Calculations on Li2NiPt6Ga3 (space group I4/mmm, no. 139) with DFT (PBEsol) yield a G of 70 GPa and a Young modulus of 187 GPa.
With DFT (r2SCAN), we obtain for TiFeAl (space group Pnma) a G of 57 GPa and a Young modulus of 149 GPa.
Calculations on alpha-V2O5 (space group Pmmn, no. 59) with r2SCAN+rVV10 yield a G of 39.8 GPa and a Young modulus of 102 GPa.
With r2SCAN+U, we obtain for Cu2Sc2O5 (space group P21/m, no. 11) a G of 59 GPa and a Young modulus of 156 GPa.
Calculations on KCN (space group P63mc, no. 186) with DFT (r2SCAN) yield a G of 1 GPa and a Young modulus of 4 GPa.
Calculations on CoGa4Al (space group I4/mcm) with DFT (r2SCAN) yield a G of 42 GPa and a Young modulus of 110 GPa.
Calculations on BaYAuSe3 (space group Cmcm, no. 63) with r2SCAN+rVV10 yield a G of 26 GPa and a Young modulus of 67 GPa.
With DFT (r2SCAN), we obtain for Ti2MnCu (space group Fm-3m, no. 225) a G of 55 GPa and a Young modulus of 149 GPa.